We ran r2SCAN molecular dynamics on the recoil ejection of SiCl from the surface of initially bare Si(100), with buckled dimers (p(2×2)), then modified (added HCl: 0.8 per nm²) (kick along the outward normal to the group SiCl as a whole, which has 3 Si-Si bonds to the surface and whose Si lies 1.94 Å below the highest atom, 1.18 nm² cell at 0 K, one trajectory after a recoil of 9.184 eV) and found that its force on SiCl at 126.62 fs (positive back toward the surface) is 0.63 eV/Å, its force on SiCl at 170.62 fs (positive back toward the surface) is 0.44 eV/Å and its force on SiCl at 234.42 fs (positive back toward the surface) is 0.26 eV/Å.